First-principles data

WC run on Li2HfCoP2 (P-4m2) finished: average volume per atom = 15.8 Å3/atom